At the hybrid DFT (HSE06) level, ZnBeS2 in P-4m2 shows a high-frequency dielectric constant of 5.05, a refractive index n of 2.25, a linear birefringence of 0.022, a normal-incidence reflectivity from ε∞ of 0.148 and an electronic polarisability of 9.27 Å³ per formula unit.
At the hybrid DFT (HSE06) level, monoclinic CaNi2O4 in P2/c, no. 13 shows a high-frequency dielectric constant of 5.24, a refractive index n of 2.29, a linear birefringence of 0.584, a normal-incidence reflectivity from ε∞ of 0.154 and an electronic polarisability of 10.9 Å³ per formula unit.
At the hybrid DFT (HSE06) level, BaGe(AsO4)2 in C2/m shows a high-frequency dielectric constant of 3.00, a refractive index n of 1.73, a linear birefringence of 0.033, a normal-incidence reflectivity from ε∞ of 0.072 and an electronic polarisability of 16.0 Å³ per formula unit.
At the hybrid DFT (HSE06) level, orthorhombic SiS in Cmc2_1, no. 36 shows a high-frequency dielectric constant of 5.99, a refractive index n of 2.45, a linear birefringence of 0.533, a normal-incidence reflectivity from ε∞ of 0.176 and an electronic polarisability of 6.60 Å³ per formula unit.
At the DFT (r2SCAN) level, triclinic BaP8 in P-1, no. 2 shows a high-frequency dielectric constant of 9.88, an ε0 − ε∞ of 2.54, a refractive index n of 3.14, a linear birefringence of 0.307, a normal-incidence reflectivity from ε∞ of 0.268 and an electronic polarisability of 36.2 Å³ per formula unit.
According to hybrid DFT (HSE06), langasite-type La3Zn3SbSi2O14 has a high-frequency dielectric constant of 3.40, a refractive index n of 1.84, a linear birefringence of 0.007, a normal-incidence reflectivity from ε∞ of 0.088 and an electronic polarisability of 32.4 Å³ per formula unit.
According to hybrid DFT (HSE06), rhombohedral Ba2NCl in R-3m, no. 166 has a high-frequency dielectric constant of 4.43, a refractive index n of 2.11, a linear birefringence of 0.138, a normal-incidence reflectivity from ε∞ of 0.127 and an electronic polarisability of 13.9 Å³ per formula unit.
According to DFT (r2SCAN), rhombohedral Sr3Ta2O8 in R-3m, no. 166 (remark: has imaginary modes) has a high-frequency dielectric constant of 3.33, a refractive index n of 1.83, a linear birefringence of 0.033, a normal-incidence reflectivity from ε∞ of 0.085, an electronic polarisability of 21.4 Å³ per formula unit and a largest ωLO among the polar modes of 916 cm⁻¹.
At the DFT (r2SCAN) level, hexagonal LaInO3 in P6_3/mmc, no. 194 shows a high-frequency dielectric constant of 4.18, an ε0 − ε∞ of 15.1, a refractive index n of 2.04, a linear birefringence of 0.025, a normal-incidence reflectivity from ε∞ of 0.118 and an electronic polarisability of 9.64 Å³ per formula unit.
At the hybrid DFT (HSE06) level, cubic Ba2AuP in Fm-3m, no. 225 shows a high-frequency dielectric constant of 14.2, a refractive index n of 3.76, a linear birefringence of 0.000, a normal-incidence reflectivity from ε∞ of 0.337 and an electronic polarisability of 23.3 Å³ per formula unit.
According to r2SCAN and r2SCAN+rVV10, orthorhombic BaAl2Se4 in Cccm, no. 66 has a high-frequency dielectric constant of 4.78, an ε0 − ε∞ of 3.26, a refractive index n of 2.19, a linear birefringence of 0.121, a normal-incidence reflectivity from ε∞ of 0.139 and an electronic polarisability of 26.6 Å³ per formula unit.
According to r2SCAN+U and HSE06, CoSO4·H2O in C2/c has a high-frequency dielectric constant of 2.68, an ε0 − ε∞ of 4.08, a refractive index n of 1.64, a linear birefringence of 0.079, a normal-incidence reflectivity from ε∞ of 0.058 and an electronic polarisability of 7.60 Å³ per formula unit. Experiment gives it a refractive index of 1.639.
According to hybrid DFT (HSE06), rhombohedral LiErS2 in R-3m, no. 166 has a high-frequency dielectric constant of 5.18, a refractive index n of 2.28, a linear birefringence of 0.181, a normal-incidence reflectivity from ε∞ of 0.152 and an electronic polarisability of 11.1 Å³ per formula unit.
At the DFT (r2SCAN) level, Ba3SrMg2Te2O12 in R3m shows a high-frequency dielectric constant of 3.68, an ε0 − ε∞ of 12.0, a refractive index n of 1.92, a linear birefringence of 0.001, a normal-incidence reflectivity from ε∞ of 0.099 and an electronic polarisability of 29.8 Å³ per formula unit.
According to hybrid DFT (HSE06), monoclinic Rb3TlCl6 in P2_1/c, no. 14 has a high-frequency dielectric constant of 2.79, a refractive index n of 1.67, a linear birefringence of 0.018, a normal-incidence reflectivity from ε∞ of 0.063 and an electronic polarisability of 27.3 Å³ per formula unit.
At the hybrid DFT (HSE06) level, rhombohedral HfNb3O6 in R-3, no. 148 shows a high-frequency dielectric constant of 5.66, a refractive index n of 2.38, a linear birefringence of 0.055, a normal-incidence reflectivity from ε∞ of 0.167 and an electronic polarisability of 20.3 Å³ per formula unit.
According to hybrid DFT (HSE06), rhombohedral GeWF6 in R-3, no. 148 has a high-frequency dielectric constant of 2.78, a refractive index n of 1.67, a linear birefringence of 0.057, a normal-incidence reflectivity from ε∞ of 0.063 and an electronic polarisability of 10.7 Å³ per formula unit.
At the r2SCAN+U and HSE06 level, double perovskite La2NiTiO6 shows a high-frequency dielectric constant of 4.89, an ε0 − ε∞ of 24.1, a refractive index n of 2.21, a linear birefringence of 0.026, a normal-incidence reflectivity from ε∞ of 0.142 and an electronic polarisability of 16.4 Å³ per formula unit.
At the r2SCAN+U and HSE06 level, tetragonal Ba2NbVO6 in I4/mmm, no. 139 shows a high-frequency dielectric constant of 5.08, an ε0 − ε∞ of 29.4, a refractive index n of 2.25, a linear birefringence of 0.039, a normal-incidence reflectivity from ε∞ of 0.148 and an electronic polarisability of 18.3 Å³ per formula unit.
According to r2SCAN and r2SCAN+rVV10, orthorhombic Sr2CaP2 in Cmc2_1, no. 36 has a high-frequency dielectric constant of 6.37, an ε0 − ε∞ of 8.00, a refractive index n of 2.52, a linear birefringence of 0.030, a normal-incidence reflectivity from ε∞ of 0.187 and an electronic polarisability of 22.8 Å³ per formula unit.
At the hybrid DFT (HSE06) level, CaWO4 in Cmc21 shows a high-frequency dielectric constant of 4.38, a refractive index n of 2.09, a linear birefringence of 0.123, a normal-incidence reflectivity from ε∞ of 0.125 and an electronic polarisability of 9.74 Å³ per formula unit. In experiments on CaWO4 (scheelite, I41/a), the electronic permittivity is 3.65 (in the basal plane) and the size of the birefringence is 0.017 (single crystal, natural gem mineral). In experiments on CaWO4 (tetragonal, I41/a), the refractive index is 1.92 (anisotropic).
According to DFT (r2SCAN), monoclinic Sr2MoO5 in C2/m, no. 12 has a high-frequency dielectric constant of 3.22, an ε0 − ε∞ of 6.77, a refractive index n of 1.79, a linear birefringence of 0.052, a normal-incidence reflectivity from ε∞ of 0.081 and an electronic polarisability of 14.0 Å³ per formula unit.
At the DFT (r2SCAN) level, tetragonal La2Ag2O2SeS in P4mm, no. 99 shows a high-frequency dielectric constant of 6.48, an ε0 − ε∞ of 17.3, a refractive index n of 2.54, a linear birefringence of 0.076, a normal-incidence reflectivity from ε∞ of 0.190 and an electronic polarisability of 24.0 Å³ per formula unit.
At the PBEsol+U level, tetragonal Mg7NiO8 in P4/mmm, no. 123 shows a high-frequency dielectric constant of 3.55, an ε0 − ε∞ of 6.95, a refractive index n of 1.89, a linear birefringence of 0.029, a normal-incidence reflectivity from ε∞ of 0.094 and an electronic polarisability of 16.4 Å³ per formula unit.
According to DFT (r2SCAN), trigonal Na4Mg(SCN)6 in P-31c, no. 163 has a high-frequency dielectric constant of 2.73, an ε0 − ε∞ of 2.70, a refractive index n of 1.65, a linear birefringence of 0.153, a normal-incidence reflectivity from ε∞ of 0.060 and an electronic polarisability of 38.7 Å³ per formula unit.
According to r2SCAN and r2SCAN+rVV10, YbBr2 in Pbca has a high-frequency dielectric constant of 4.19, an ε0 − ε∞ of 4.12, a refractive index n of 2.05, a linear birefringence of 0.024, a normal-incidence reflectivity from ε∞ of 0.118 and an electronic polarisability of 10.5 Å³ per formula unit.
At the r2SCAN and r2SCAN+rVV10 level, rhombohedral La3YS6 in R-3, no. 148 shows a high-frequency dielectric constant of 5.34, an ε0 − ε∞ of 7.67, a refractive index n of 2.31, a linear birefringence of 0.062, a normal-incidence reflectivity from ε∞ of 0.157 and an electronic polarisability of 40.6 Å³ per formula unit.
According to r2SCAN+U and HSE06, NaLiNi(PO4)F in P21/c has a high-frequency dielectric constant of 2.58, an ε0 − ε∞ of 4.41, a refractive index n of 1.61, a linear birefringence of 0.028, a normal-incidence reflectivity from ε∞ of 0.054 and an electronic polarisability of 7.83 Å³ per formula unit.
At the hybrid DFT (HSE06) level, orthorhombic RbSbB2O6 in Pmn2_1, no. 31 shows a high-frequency dielectric constant of 2.70, a refractive index n of 1.64, a linear birefringence of 0.064, a normal-incidence reflectivity from ε∞ of 0.059 and an electronic polarisability of 11.5 Å³ per formula unit.
According to hybrid DFT (HSE06), RbCO2N5 in Cc has a high-frequency dielectric constant of 2.37, a refractive index n of 1.54, a linear birefringence of 0.108, a normal-incidence reflectivity from ε∞ of 0.045 and an electronic polarisability of 10.2 Å³ per formula unit.
According to hybrid DFT (HSE06), rhombohedral GaVF6 in R-3, no. 148 has a high-frequency dielectric constant of 2.30, a refractive index n of 1.52, a linear birefringence of 0.009, a normal-incidence reflectivity from ε∞ of 0.042 and an electronic polarisability of 6.94 Å³ per formula unit.
According to hybrid DFT (HSE06), hexagonal RbMnBr3 in P6_3cm, no. 185 has a high-frequency dielectric constant of 3.17, a refractive index n of 1.78, a linear birefringence of 0.057, a normal-incidence reflectivity from ε∞ of 0.079 and an electronic polarisability of 15.4 Å³ per formula unit.